DFT results

[rev-vdW-DF2] Si3H8 on Co/Si-terminated CoSi(100) with preadsorbed Cp (1.9 nm⁻²), 1.56 nm² cell (remark: an adsorbate has partly split; an adsorbed state may be short-lived; it may split as it lands): d(Si_ads–Co_surf), shortest = 2.27 angstrom, d(H_ads–Co_surf), shortest = 1.51 angstrom, nearest-neighbour distance from adsorbate Si to surface Si = 2.43 angstrom, largest Si-H bond length inside the adsorbate = 1.86 angstrom, longest Si-Si bond length in the adsorbate = 2.69 angstrom